formula  symmetry  functional  result
K$_{2}$ZrO$_{3}$  Pnma  r²SCAN  electron mass (along c) 0.54 m_e; electron mass (along b) 0.54 m_e; electron mass (along a) 0.57 m_e
KNa$_{2}$AgBr$_{4}$  Cmcm  r²SCAN+rVV10 shifted to the HSE06 gap  refractive index at 589 nm (along a) 1.79; refractive index at 589 nm (along b) 1.79; refractive index at 589 nm (along c) 1.78